Simulation summary

According to LDA, Zr2TiSnO8 [C222] (remark: doubtful: it includes the strain energy of another functional's geometry) has an enthalpy of mixing ΔH_mix from the I-4m2 end members ZrTiO4 and ZrSnO4 of 1.094 meV atom⁻¹.